{"formula": "bare Mo(110)", "case": "AlCl3 adsorbed on a full inhibitor layer of (dimethylamino)trimethylsilane (bound by SiMe3(NMe2) → SiC5H14N* + ½ H2; 2.0 per nm²), 1.54 nm² cell", "xc": "transition-state theory on r2SCAN+rVV10", "remark": "not checked against measurements; the inhibitors move aside, over an unknown barrier; with estimated vibrations", "activation energy for molecular desorption from the Arrhenius equation at 250 °C [eV]": 2.18, "log₁₀ of the Arrhenius prefactor for desorption of the intact molecule, in s⁻¹, at 250 °C": 16.9, "common logarithm of k_des in s⁻¹ for the molecularly adsorbed species leaving intact at 150 °C": -9.1, "common logarithm of k_des in s⁻¹ for the molecularly adsorbed species leaving intact at 250 °C": -4.1, "common logarithm of k_des in s⁻¹ for the molecularly adsorbed species leaving intact at 350 °C": -0.7}
{"formula": "bare Ru(0001)", "case": "reaction HfCp(NMe2)3 → Hf(C5H5)(NMe2)2* + NMe2* (HfCp(NMe2)3 = (cyclopentadienyl)tris(dimethylamido)hafnium) at a full inhibitor layer of octylphosphonic acid (bound by OctPO3H2 → PC8H18O3* + ½ H2; 5.7 per nm²), less one molecule per cell,, 1.57 nm² cell, gas at 10 Pa", "xc": "transition-state theory on r2SCAN+rVV10", "remark": "not checked against measurements; a surface atom is drawn up, over an unknown barrier; from a constrained structure, not a true saddle; the reference layer relaxed to a lower form; with estimated vibrations", "log10(A / s⁻¹) for the reaction from the adsorbed state at 250 °C": 8.4, "log10(k/s⁻¹) from the adsorbed state at 250 °C": -69.1}
{"formula": "adsorbate-free amorphous HfO2", "case": "reaction Ru(dmbd)(CO)3 → Ru(dmbd)(CO)2* + CO (Ru(dmbd)(CO)3 = tricarbonyl(2,3-dimethylbutadiene)ruthenium), at a gas pressure of 10 Pa, in a 1.19 nm² simulation cell", "xc": "transition-state theory on HSE06-D3(BJ)//r2SCAN+rVV10", "remark": "r2SCAN+rVV10 missed its lab check on sticking probabilities; a lower path may exist; one patch of a glass that a learned potential made", "Arrhenius activation energy of the reaction from the adsorbed state at 250 °C [eV]": 1.38, "log10(k/s⁻¹) from the adsorbed state at 250 °C": -1.2, "lg(k_rev/s⁻¹), T = 250 °C": 8.5, "log10 of the fraction of impinging molecules that react at 250 °C": -7.9}
{"formula": "bare Cu(111) surface", "case": "(1-ethyl-1,4-cyclohexadiene)(ethylbenzene)ruthenium adsorbed on a full inhibitor layer of pyridine (bound by pyridine → C5H4N* + ½ H2; 4.7 per nm²), at a gas pressure of 10 Pa, in a 1.48 nm² simulation cell", "xc": "transition-state theory on rev-vdW-DF2//r2SCAN+rVV10", "remark": "not checked against measurements; with estimated vibrations", "log10 of the equilibrium fractional coverage by the intact molecule at 250 °C, ignoring reactions": -10.3}
{"formula": "bare W(110) surface", "case": "reaction C9H13O3Si* + H2O → SiPh(OMe)3 + OH* at a full inhibitor layer of trimethoxy(phenyl)silane (bound by SiPh(OMe)3 → SiC9H13O3* + ½ H2; 1.3 per nm²), surface cell area 1.48 nm²", "xc": "RPBE//r2SCAN+rVV10", "remark": "r2SCAN+rVV10 missed its lab check on layers' densities and losses; some of the layer's molecules broke further as it was packed", "ΔE, separated reactants → adsorbed products [eV]": -0.68, "E(separated products) − E(separated reactants) [eV]": -0.84, "energy required to desorb the gaseous product [eV]": -0.16}
{"formula": "a-Al2O3 slab with 7.2 surface OH per nm²", "case": "reaction butanal → butanal* (bound by its C and its O, with one of the surface's OH pulled off it and onto the C in the product's settled form), at a gas pressure of 10 Pa, in a 1.11 nm² simulation cell", "xc": "transition-state theory on r2SCAN+rVV10", "remark": "this method missed its lab check on sticking probabilities; includes a surface proton's move; one patch of a glass that a learned potential made; the slab has a lower form", "Arrhenius activation energy of the reaction from the adsorbed state at 250 °C [eV]": 1.38, "log10(A / s⁻¹) for the reaction from the adsorbed state at 250 °C": 11.7, "log10(k/s⁻¹) from the adsorbed state at 250 °C": -1.6, "log10 of the site-normalized forward reaction rate in s⁻¹ at 250 °C, treating the reaction as irreversible": -4.9}
{"formula": "hydroxylated α-cristobalite SiO2(101) (4.9 single silanols/nm²)", "case": "reaction O-H* + RuCp2 → O-Ru(C5H5)* + CpH (RuCp2 = bis(cyclopentadienyl)ruthenium), surface cell area 1.63 nm²", "xc": "optB88-vdW//r2SCAN+rVV10", "remark": "not checked against measurements", "ΔE, separated reactants → adsorbed products [eV]": 0.10, "E(separated products) − E(separated reactants) [eV]": 1.90, "energy required to desorb the gaseous product [eV]": 1.80}
{"formula": "clean (100) surface of TiN", "case": "bis(acetylacetonato)dicarbonylruthenium adsorbed on a full inhibitor layer of butanethiol (bound by BuSH → C4H9S* + ½ H2; 5.6 per nm²), surface cell area 1.78 nm²", "xc": "r2SCAN+rVV10", "remark": "the reference layer relaxed to a lower form", "minimum O(molecule)–H(inhibitor) distance [Å]": 2.58, "z(Ru, precursor) − z(top heavy atom, undisturbed layer) [Å]": 4.5, "Bader charge of the adsorbate [e]": -0.01}
{"formula": "amorphous MoO3 with 4.1 OH per nm² (a model of molybdenum's native oxide)", "case": "reaction O-[C4H12NSi]* + HfCl4 → O-HfCl3* + [C4H12NSi]Cl at a full inhibitor layer of bis(dimethylamino)dimethylsilane (bound by SiMe2(NMe2)2 + H* → SiC4H12N* + C2H7N; 2.0 per nm²), 1.46 nm² cell", "xc": "HSE06-D3(BJ)//r2SCAN+rVV10", "remark": "not checked against measurements; one patch of a glass that a learned potential made", "ΔE, separated reactants → adsorbed products [eV]": -0.58, "E(separated products) − E(separated reactants) [eV]": 0.45}